Calculated properties

We ran r²SCAN on the (101) facet of tetragonal GdPd2Ge2 (space group I4/mmm) (top layer a half-occupied layer of Gd, then Pd) and found that its work function is 3.56 eV.
When the (40-1) facet of monoclinic Nb2PdSe6 (space group C2/m) (top layer Se, then Se, Nb, Se and Pd) is calculated with r²SCAN+rVV10, the work function is 5.45 eV.
When the (010) facet of orthorhombic LaNiO3 (space group Pnma) (top layer a half-occupied layer of O, then Ni) is calculated with r²SCAN, the work function is 5.48 eV.
When the (0001) facet of hexagonal CoRu3 (space group P-6m2) (top layer Ru, then Ru and Ru) is calculated with r²SCAN, the work function is 5.06 eV.
When the (100) facet of L10 CuAu (space group P4/mmm) (top layer Au, then Cu) is calculated with r²SCAN, the work function is 5.05 eV.
When the (10-11) facet of TaMn2 Laves phase (top layer Ta, then TaMn) is calculated with r²SCAN, the work function is 4.23 eV.
We ran r²SCAN+rVV10 on the (101) surface of BaZnBi2 (space group I4/mmm) (ending in half a plane of Bi over Bi and Zn) and found that its work function is 3.75 eV.
We ran r²SCAN on the (100) surface of G-phase Ta6Fe16Si7 (space group Fm-3m) (ending in Ta4Si3 over 4 Fe) and found that its work function is 4.19 eV.
We ran r²SCAN on the (100) facet of tetragonal SrNiGe3 (space group I4mm) (top layer SrNiGe3, then SrNiGe3) and found that its work function is 3.77 eV.
We ran r²SCAN on the (100) facet of orthorhombic MoPt3Si4 (space group Pnma) (top layer 0.5 Pt (out of MoPt3), then 0.5 Si (out of 2 Si), 1.5 Si (out of 2 Si), MoPt2.5 (out of MoPt3) and 2 Si) and found that its work function is 4.93 eV.
We ran r²SCAN on the (101) surface of La5Si3O (space group I4/mcm) (ending in La over SiO) and found that its work function is 2.37 eV.
When the (001) facet of orthorhombic Ti2NbSi6 (space group C222) (top layer TiSi2, then NbSi2) is calculated with r²SCAN, the work function is 3.82 eV.